Simulation summary

r2SCAN meta-GGA run on a-InGaZnO4 (cooling rate 270 K/ps), Zn atom (bonded to 5 O; 3.60 Å from the defect) at interstitial H (charge +1; as a hydroxyl; nearest metals Ga at 2.4 Å, In at 2.6 Å, In at 2.8 Å, Zn at 2.9 Å and Ga at 3.1 Å) (remark: not checked against measurements; a learned potential made the glass; without the cell's charged background, about 0.2 eV higher per unit of positive charge; with the core hole its sign may differ) finished: Zn 1s BE shift (initial state only) vs. mean Zn BE of the defect-free film = 0.18 eV, Zn 1s binding energy shift in the initial-state approximation, relative to the same atom without the defect = 0.06 eV